{"compound": "indium telluride In2Te5", "space_group": "I4/m", "system": "(100) surface plane, 12.0-Å-thick slab", "method": "SevenNet-l3i5 (machine-learned potential)", "γ_surf [J/m²]": 0.07}
{"compound": "tetragonal O3SrTi", "space_group": "I4/mcm", "system": "(100) surface plane, 5.5-Å-thick slab", "method": "rigid-ion Morse (force field)", "remark": "doubtful", "γ_surf [J/m²]": 1.35}
{"compound": "zinc blende AsGa", "space_group": "F-43m", "system": "(110) surface plane, 10.1-Å-thick slab", "lab value": "surface energy 0.86 J/m² (zinc-blende, (110) face)", "method": "SevenNet-l3i5+D3(BJ) (machine-learned potential)", "γ_surf [J/m²]": 0.81}
{"compound": "GdN", "space_group": "Fm-3m", "system": "(001) surface, 9.8 Å film", "method": "GGA-PBEsol", "γ_surf [J/m²]": 0.99}
{"compound": "B2 HfRu", "space_group": "Pm-3m", "system": "(110) surface plane, 6.9-Å-thick slab", "method": "PET-OMAD-S (machine-learned potential)", "γ_surf [J/m²]": 2.39}
{"compound": "hexagonal GaP", "system": "(10-10) surface plane, 10.1-Å-thick slab", "lab value": "GaP (zinc-blende, F-43m): surface energy 1.9 J/m² ((110) face)", "method": "GGA-PBE", "γ_surf [J/m²]": 0.63}
{"compound": "zirconium vanadium nitride Zr2VN3", "space_group": "P-3m1", "system": "(10-10) surface plane, 5.4-Å-thick slab", "method": "PET-OMat-S (machine-learned potential)", "γ_surf [J/m²]": 2.06}
{"compound": "TaMo4", "space_group": "Fmmm", "system": "(010) surface, 4.5 Å film", "method": "EAM (force field)", "γ_surf [J/m²]": 2.14}
{"compound": "osbornite (NTi)", "system": "(001) surface plane, 6.3-Å-thick slab", "method": "PET-OMat-S (machine-learned potential)", "γ_surf [J/m²]": 1.09}
{"compound": "L12 Fe3Ni", "space_group": "Pm-3m", "system": "(111) surface plane, 8.1-Å-thick slab", "method": "GGA-PBE", "remark": "doubtful: it includes the strain energy of another functional's geometry", "γ_surf [J/m²]": 2.03}
{"compound": "Ti-Ta-Mo compound Ti2TaMo3", "space_group": "Cmmm", "system": "(010) surface plane, 4.6-Å-thick slab", "method": "WC", "remark": "doubtful: it includes the strain energy of another functional's geometry", "γ_surf [J/m²]": 2.71}
{"compound": "YbSi", "space_group": "Cmcm", "system": "(001) surface, 11.5 Å film", "method": "r2SCAN+rVV10", "remark": "doubtful: it includes the strain energy of another functional's geometry", "γ_surf [J/m²]": 1.10}
{"compound": "Ti-Nb-Ru compound TiNbRu2", "space_group": "Fm-3m", "system": "(110) surface plane, 4.4-Å-thick slab", "method": "LDA", "remark": "doubtful: it includes the strain energy of another functional's geometry", "γ_surf [J/m²]": 2.44}
{"compound": "rutile GeO2", "space_group": "P42/mnm", "system": "(101) surface plane, 9.7-Å-thick slab", "method": "GGA-PBE", "remark": "doubtful: it includes the strain energy of another functional's geometry", "γ_surf [J/m²]": 1.41}
{"compound": "MoIr", "space_group": "P-6m2", "system": "(11-20) surface, 4.1 Å film", "method": "PET-OMAD-S (machine-learned potential)", "γ_surf [J/m²]": 3.03}
{"compound": "CsCl-type CoTi", "system": "(110) surface plane, 10.5-Å-thick slab", "method": "vdW-DF", "remark": "doubtful: it includes the strain energy of another functional's geometry", "γ_surf [J/m²]": 1.83}
{"compound": "CoMoGe2", "space_group": "P21", "system": "(100) surface, 4.8 Å film", "method": "PET-OMat-S (machine-learned potential)", "γ_surf [J/m²]": 1.17}
{"compound": "Ru-Rh compound RuRh", "space_group": "R-3m", "system": "(11-20) surface plane, 4.0-Å-thick slab", "method": "PET-OMat-S (machine-learned potential)", "γ_surf [J/m²]": 2.57}
{"compound": "Au-Cu-Sn compound AuCuSn8", "space_group": "C222", "system": "(010) surface plane, 5.8-Å-thick slab", "method": "GGA-PBEsol", "γ_surf [J/m²]": 0.40}
{"compound": "CdHg3S3Se3Zn2", "space_group": "P31m", "system": "(10-10) surface plane, 6.2-Å-thick slab", "method": "LDA", "remark": "doubtful: it includes the strain energy of another functional's geometry", "γ_surf [J/m²]": 0.47}
{"compound": "sodium strontium arsenide NaSrAs", "space_group": "P-62m", "system": "(10-10) surface plane, 13.5-Å-thick slab", "method": "WC", "remark": "doubtful: it includes the strain energy of another functional's geometry", "γ_surf [J/m²]": 0.79}
{"compound": "GeNiPdSi", "space_group": "Pmn21", "system": "(010) surface plane, 17.2-Å-thick slab", "method": "GGA-PBE", "γ_surf [J/m²]": 1.27}
{"compound": "Au", "space_group": "Fm-3m", "system": "(111) surface plane, 14.4-Å-thick slab", "lab value": "Au (Fm-3m): mean surface energy 1.39 J/m² (at the melting point)", "method": "CHGNet 0.3.0 (machine-learned potential)", "γ_surf [J/m²]": 0.36}
{"compound": "CoPd2Ni", "space_group": "Pmmm", "system": "(110) surface, 4.3 Å film", "method": "r²SCAN", "remark": "doubtful: it includes the strain energy of another functional's geometry", "γ_surf [J/m²]": 1.65}
{"compound": "tungsten phosphide WP2", "space_group": "C2/m", "system": "(100) surface plane, 3.7-Å-thick slab", "method": "PW91", "remark": "doubtful: it includes the strain energy of another functional's geometry", "γ_surf [J/m²]": 1.57}
{"compound": "FeS2Se2Ti2", "space_group": "C2/m", "system": "(001) surface plane, 10.5-Å-thick slab", "method": "GGA-PBE", "remark": "doubtful: it includes the strain energy of another functional's geometry", "γ_surf [J/m²]": 1.15}
{"compound": "cobalt nickel silicide CoNiSi4", "space_group": "P4/nmm", "system": "(100) surface plane, 7.5-Å-thick slab", "method": "GGA-PBEsol", "γ_surf [J/m²]": 1.75}
{"compound": "cerium iron silicide CeFeSi", "space_group": "P4/nmm", "system": "(100) surface plane, 4.0-Å-thick slab", "method": "GGA-PBE", "γ_surf [J/m²]": 1.29}
{"compound": "LaRu2P2", "space_group": "I4/mmm", "system": "(101) surface, 11.3 Å film", "method": "GGA-PBEsol", "γ_surf [J/m²]": 1.76}
{"compound": "Na3LiAgCl3Br2", "space_group": "Imm2", "system": "(100) surface, 4.0 Å film", "method": "PET-OMat-S (machine-learned potential)", "γ_surf [J/m²]": 0.15}
{"compound": "Ni-Cu compound Ni2Cu5", "space_group": "C2/m", "system": "(100) surface plane, 11.9-Å-thick slab", "method": "EAM (force field)", "γ_surf [J/m²]": 2.54}
{"compound": "calcium aluminum carbide CaAl2C2", "space_group": "P2/m", "system": "(110) surface plane, 10.0-Å-thick slab", "method": "r2SCAN+D3(BJ)", "remark": "doubtful: it includes the strain energy of another functional's geometry", "γ_surf [J/m²]": 0.76}